hcp Ru(10-10) with an O coverage of 4.3 atoms/nm², randomly deposited and annealed (mean of 2 samples, cut with its top layer 0.78 Å above the next, 92 Å² surface cell) was studied in r2SCAN, where its mean length of the Ru–O bonds joining the added atoms to the substrate equals 2.00 Å.
An O atom (bonded to 1 In and 2 Ga; 3.95 Å from the defect) at interstitial H (charge +1; as a hydroxyl; nearest metals Ga at 2.4 Å, In at 2.6 Å, Zn at 2.7 Å, Zn at 2.7 Å and Ga at 2.9 Å) in amorphous InGaZnO4 generated with a cooling rate of 3 K/ps was studied in LAK on r2SCAN geometries (remark: such values missed their lab check; a learned potential made the glass), where its oxygen-17 quadrupolar coupling C_Q equals 5.40 MHz.
Within RPBE-D3//r2SCAN+rVV10, SiMe3Cl adsorbed on amorphous SiO2 with 4.1 F per nm² (coverage 0.69 per nm², intact) (remark: not checked against measurements; one small patch, and a learned potential made the glass; the surface is metastable, as it has a lower form) is found to have an adsorption energy E_ads (negative = exothermic) of -0.51 eV.
wurtzite Al0.75Sc0.25N with Lu on 4.17% of the cation sites (stress-free, one quasi-random Al34Sc12Lu2N48 cell, uniform polarization reversal through the layered hexagonal structure) was studied in PBEsol (remark: the same calculation in r2SCAN+rVV10 missed its lab check; real films switch at far lower fields), where its theoretical intrinsic coercivity from the steepest slope of the polarization-reversal path, forward equals 13.0 MV/cm and its intrinsic coercive field for backward switching, from the steepest slope of the energy path equals 12.4 MV/cm.